Computed values

KRb2InF4 in Pm was studied in LC-ωPBE, where its theoretical lowest direct band-gap energy E_dir equals 9.308 eV.
Within GW (G0W0 from r²SCAN), rhombohedral zirconium sulfide (ZrS2) in R-3m (ε_biax = -3% in the (0001) plane) is found to have a theoretical lowest direct band-gap energy E_dir of 2.648 eV.